Formula	Symmetry	System	Method	Remark	Result
MgO	Fm$\bar{3}$m	hafnium-on-magnesium substitution (Hf$_{\mathrm{Mg}}$), N$_{defect}$ = 1e20 cm^-3, charge state +2, free-carrier scattering omitted	r2SCAN + T-matrix and Boltzmann transport	this method missed its lab check on dopants that give free carriers; the defect's scattering is probably a little low	κ$_{lat}$ at room temperature with the defect modeled as a pure force-constant perturbation 46.3 W/(m K)
zinc-blende Ge$_{0.5}$Si$_{0.5}$	-	iron-on-germanium substitution (Fe$_{\mathrm{Ge}}$), ordered model, q = -1, S = 1/2, without phonon-carrier scattering	PBEsol (partly with r2SCAN force constants) + T-matrix and Boltzmann transport	the same calculation in r2SCAN missed its lab check on dopants that give free carriers; leaves out scattering by the defect's spin or reorientation; rough, as its electronic state depends on the k-points; the real, disordered material conducts heat much less well	300 K lattice thermal conductivity at a defect density of 1E17 cm-3 107 W/(m K); 300 K lattice thermal conductivity at a defect density of 1E18 cm-3 96.0 W/(m K); phononic thermal conductivity at room temperature with 1 × 10¹⁹ defects per cubic centimetre 67.9 W/(m K); κ$_{L}$ at room temperature with 1 × 10²⁰ defects/cm³ 31.0 W/(m K); phononic thermal conductivity at room temperature with 1 × 10²¹ defects per cubic centimetre 9.65 W/(m K)
wurtzite BeO	-	V_Be, N$_{defect}$ = 1e20 cm^-3, charge state -2, free-carrier scattering omitted	r2SCAN + T-matrix and Boltzmann transport	this method missed its lab check on dopants that give free carriers; the defect's scattering is probably a little low; a lower structure may have been missed; this charge state may not be the stable one	300 K lattice thermal conductivity k$_{⊥c}$ 178 W/(m K); lattice thermal conductivity along the c axis at room temperature 178 W/(m K)
w-AlN	-	platinum-on-aluminum substitution (Pt$_{\mathrm{Al}}$), 1×10²⁰ cm⁻³ defects in the -3 charge state, Pt displaced from the lattice site on relaxation, without phonon–carrier scattering	PBEsol (partly with r2SCAN force constants) + T-matrix and Boltzmann transport	the same calculation in r2SCAN missed its lab check on dopants that give free carriers; the defect's scattering is probably a little low	300 K lattice thermal conductivity k$_{⊥c}$ 66.3 W/(m K); lattice thermal conductivity along the c axis at room temperature 75.9 W/(m K)
ZnInGaO$_{4}$	R3m	lithium-on-gallium substitution (Li$_{\mathrm{Ga}}$), ordered structure, -2 charge state, defect concentration 1×10²⁰ cm⁻³, electron-phonon scattering neglected	r2SCAN + T-matrix and Boltzmann transport	this method missed its lab check on dopants that give free carriers; the defect's scattering is probably a little low; the real, disordered material conducts heat much less well	300 K lattice thermal conductivity k$_{⊥c}$ 23.2 W/(m K); lattice thermal conductivity along the c axis at room temperature 16.8 W/(m K)
3C-SiC	-	nitrogen at an interstitial site (N$_{\mathrm{i}}$), charge-neutral, 1 unpaired spin	PBEsol (partly with r2SCAN force constants) + T-matrix and Boltzmann transport	the same calculation in r2SCAN missed its lab check; leaves out scattering by the defect's spin or reorientation; may not be converged in the phonon mesh; from a small supercell, whose images affect the defect strongly; rough, as its distortion may be an artifact of one k-point	300 K lattice thermal conductivity at a defect density of 1E17 cm-3 480 W/(m K); 300 K lattice thermal conductivity at a defect density of 1E18 cm-3 460 W/(m K); phononic thermal conductivity at room temperature with 1 × 10¹⁹ defects per cubic centimetre 365 W/(m K); κ$_{L}$ at room temperature with 1 × 10²⁰ defects/cm³ 197 W/(m K); phononic thermal conductivity at room temperature with 1 × 10²¹ defects per cubic centimetre 73.6 W/(m K)
diamond cubic Si	-	ruthenium on a lattice site (Ru$_{\mathrm{Si}}$), charge-neutral	PBEsol (partly with r2SCAN force constants) + T-matrix and Boltzmann transport	the same calculation in r2SCAN missed its lab check; from a small supercell, whose images affect the defect strongly	300 K lattice thermal conductivity at a defect density of 1E17 cm-3 131 W/(m K); 300 K lattice thermal conductivity at a defect density of 1E18 cm-3 127 W/(m K); phononic thermal conductivity at room temperature with 1 × 10¹⁹ defects per cubic centimetre 110 W/(m K); κ$_{L}$ at room temperature with 1 × 10²⁰ defects/cm³ 66.7 W/(m K); phononic thermal conductivity at room temperature with 1 × 10²¹ defects per cubic centimetre 25.2 W/(m K)
wurtzite GaN	P63mc	Si on N's site, charge -1, no free-carrier scattering, averaged over directions	r2SCAN + T-matrix and Boltzmann transport	this method missed its lab check on dopants that give free carriers; the defect's scattering is probably a little low; the change in the bonds probably reaches beyond the atoms calculated	300 K lattice thermal conductivity at a defect density of 1E17 cm-3 240 W/(m K); 300 K lattice thermal conductivity at a defect density of 1E18 cm-3 237 W/(m K); phononic thermal conductivity at room temperature with 1 × 10¹⁹ defects per cubic centimetre 213 W/(m K); κ$_{L}$ at room temperature with 1 × 10²⁰ defects/cm³ 130 W/(m K); phononic thermal conductivity at room temperature with 1 × 10²¹ defects per cubic centimetre 51.6 W/(m K)
sapphire (Al$_{2}$O$_{3}$)	-	mean over all directions	HSE06 (partly with r2SCAN force constants) + Boltzmann transport (3- and 4-phonon scattering)	not checked against measurements	phonon thermal conductivity of the isotopically pure crystal at room temperature 37.4 W/(m K)
diamond (C)	-	substitutional Mn dopant, charge state -1, free-carrier scattering neglected	HSE06 (partly with r2SCAN force constants) + T-matrix and Boltzmann transport	the same calculation in r2SCAN missed its lab check on dopants that give free carriers; rough, as it's largely extrapolated to long waves; from a small supercell, whose images affect the defect strongly	phononic thermal conductivity at room temperature with 1 × 10²¹ defects per cubic centimetre 216 W/(m K)
zinc-blende InP	F-43m	Ge on P's site, charge -1, no free-carrier scattering, 1e20 defects/cm³	HSE06 (partly with r2SCAN force constants) + T-matrix and Boltzmann transport	the same calculation in r2SCAN missed its lab check on dopants that give free carriers; the defect's scattering is probably a little low	κ$_{lat}$ at room temperature with the defect modeled as a pure force-constant perturbation 53.7 W/(m K)
rutile SnO2	P42/mnm	Mo on Sn's site, charge +2, no free-carrier scattering, 1e20 defects/cm³	r2SCAN + T-matrix and Boltzmann transport	this method missed its lab check on dopants that give free carriers; the defect's scattering is probably a little low; the change in the bonds probably reaches beyond the atoms calculated	300 K lattice thermal conductivity k$_{⊥c}$ 29.7 W/(m K); lattice thermal conductivity along the c axis at room temperature 42.6 W/(m K)
bixbyite In2O3	Ia-3	interstitial Cu, charge +1, no free-carrier scattering, 1e20 defects/cm³	PBEsol (partly with r2SCAN force constants) + T-matrix and Boltzmann transport	the same calculation in r2SCAN missed its lab check on dopants that give free carriers; the defect's scattering is probably a little low; rough, as an atom is too loosely held to be harmonic	phonon thermal conductivity k$_{ph}$ at room temperature for a Casimir length of 20 nm 3.00 W/(m K); phonon thermal conductivity k$_{ph}$ at room temperature for a Casimir length of 100 nm 4.11 W/(m K); phonon thermal conductivity k$_{ph}$ at room temperature for a Casimir length of 1000 nm 5.46 W/(m K)
zinc-blende AlAs	-	zinc-on-aluminum substitution (Zn$_{\mathrm{Al}}$), N$_{defect}$ = 1e20 cm^-3, charge state -1, free-carrier scattering omitted	HSE06 (partly with r2SCAN force constants) + T-matrix and Boltzmann transport	the same calculation in r2SCAN missed its lab check on dopants that give free carriers; the defect's scattering is probably a little low	κ$_{lat}$ at room temperature with the defect modeled as a pure force-constant perturbation 74.5 W/(m K)
beta-Si$_{3}$N$_{4}$	-	antimony-on-silicon substitution (Sb$_{\mathrm{Si}}$), charge state +1, free-carrier scattering neglected, defect concentration 1 × 10²⁰ cm⁻³, directionally averaged	r2SCAN + T-matrix and Boltzmann transport	this method missed its lab check on dopants that give free carriers; may not be converged in the phonon mesh; this method makes the pure crystal's conductivity far too high	LTC at room temperature with the defect modelled solely by its mass difference ΔM 84.5 W/(m K)
zinc-blende GaSb	F$\bar{4}$3m	indium-on-gallium substitution (In$_{\mathrm{Ga}}$), neutral point defects, number density 1·10²⁰ cm⁻³	HSE06 (partly with r2SCAN force constants) + T-matrix and Boltzmann transport	the same calculation in r2SCAN missed its lab check	LTC at room temperature with the defect modelled solely by its mass difference ΔM 35.4 W/(m K); κ$_{lat}$ at room temperature with the defect modeled as a pure force-constant perturbation 36.0 W/(m K)
zinc-blende BP	F-43m	F on P's site, charge +1, 1 unpaired electron, F relaxed off the site, no free-carrier scattering, 1e20 defects/cm³	HSE06 (partly with r2SCAN force constants) + T-matrix and Boltzmann transport	the same calculation in r2SCAN missed its lab check on dopants that give free carriers; leaves out scattering by the defect's spin or reorientation; from a small supercell, whose images affect the defect strongly	LTC at room temperature with the defect modelled solely by its mass difference ΔM 454 W/(m K); κ$_{lat}$ at room temperature with the defect modeled as a pure force-constant perturbation 131 W/(m K)
baddeleyite-type HfO$_{2}$	-	fluorine-on-oxygen substitution (F$_{\mathrm{O}}$), 3-fold O site, q = -1, no phonon-carrier scattering, isotropic average	r2SCAN + T-matrix and Boltzmann transport	this method missed its lab check on dopants that give free carriers; the defect's scattering is probably a little low; the change in the bonds probably reaches beyond the atoms calculated; the host's anharmonic force constants fit less well than usual; sensitive to a small gap between the defect's levels	300 K lattice thermal conductivity at a defect density of 1E17 cm-3 13.0 W/(m K); 300 K lattice thermal conductivity at a defect density of 1E18 cm-3 13.0 W/(m K); phononic thermal conductivity at room temperature with 1 × 10¹⁹ defects per cubic centimetre 12.8 W/(m K); κ$_{L}$ at room temperature with 1 × 10²⁰ defects/cm³ 11.2 W/(m K); phononic thermal conductivity at room temperature with 1 × 10²¹ defects per cubic centimetre 6.66 W/(m K)
zinc-blende GaAs	-	phosphorus-on-gallium substitution (P$_{\mathrm{Ga}}$), neutral point defects, number density 1·10²⁰ cm⁻³	r2SCAN + T-matrix and Boltzmann transport	this method missed its lab check	LTC at room temperature with the defect modelled solely by its mass difference ΔM 38.0 W/(m K); κ$_{lat}$ at room temperature with the defect modeled as a pure force-constant perturbation 16.7 W/(m K)
monoclinic Ga$_{2}$O$_{3}$	-	tungsten-on-gallium substitution (W$_{\mathrm{Ga}}$), octahedral Ga site, +3 charge state, phonon-carrier scattering neglected, defect concentration 1×10²⁰ cm⁻³, lattice parameters b < c < a	HSE06 (partly with r2SCAN force constants) + T-matrix and Boltzmann transport	the same calculation in r2SCAN missed its lab check on dopants that give free carriers; the defect's scattering is probably a little low; the change in the bonds probably reaches beyond the atoms calculated	lattice contribution to the thermal conductivity parallel to a at room temperature 7.29 W/(m K); b-axis lattice thermal conductivity κ$_{lat}$ at room temperature 11.4 W/(m K); lattice thermal conductivity perpendicular to the ab plane at room temperature 9.98 W/(m K)
Ge-I	-	lead on a lattice site (Pb$_{\mathrm{Ge}}$), neutral point defects, number density 1·10²⁰ cm⁻³	PBEsol (partly with r2SCAN force constants) + T-matrix and Boltzmann transport	the same calculation in r2SCAN missed its lab check; the host's gap nearly or wholly closes in this functional	phonon thermal conductivity k$_{ph}$ at room temperature for a Casimir length of 20 nm 5.92 W/(m K); phonon thermal conductivity k$_{ph}$ at room temperature for a Casimir length of 100 nm 11.0 W/(m K); phonon thermal conductivity k$_{ph}$ at room temperature for a Casimir length of 1000 nm 17.5 W/(m K)
BN	F$\bar{4}$3m	indium-on-boron substitution (In$_{\mathrm{B}}$), charge-neutral	PBEsol (partly with r2SCAN force constants) + T-matrix and Boltzmann transport	the same calculation in r2SCAN missed its lab check; from a small supercell, whose images affect the defect strongly	300 K lattice thermal conductivity at a defect density of 1E17 cm-3 861 W/(m K); 300 K lattice thermal conductivity at a defect density of 1E18 cm-3 822 W/(m K); phononic thermal conductivity at room temperature with 1 × 10¹⁹ defects per cubic centimetre 668 W/(m K); κ$_{L}$ at room temperature with 1 × 10²⁰ defects/cm³ 310 W/(m K); phononic thermal conductivity at room temperature with 1 × 10²¹ defects per cubic centimetre 77.6 W/(m K)
zinc-blende GaP	F$\bar{4}$3m	arsenic-on-phosphorus substitution (As$_{\mathrm{P}}$), neutral point defects, number density 1·10²⁰ cm⁻³	r2SCAN + T-matrix and Boltzmann transport	this method missed its lab check	LTC at room temperature with the defect modelled solely by its mass difference ΔM 72.0 W/(m K); κ$_{lat}$ at room temperature with the defect modeled as a pure force-constant perturbation 101 W/(m K)
wurtzite InN	-	aluminum-on-indium substitution (Al$_{\mathrm{In}}$), isotropic average, with 1e20 neutral defects per cm³	PBEsol (partly with r2SCAN force constants) + T-matrix and Boltzmann transport	the same calculation in r2SCAN missed its lab check; the host's gap nearly or wholly closes in this functional	LTC at room temperature with the defect modelled solely by its mass difference ΔM 68.8 W/(m K); κ$_{lat}$ at room temperature with the defect modeled as a pure force-constant perturbation 82.1 W/(m K)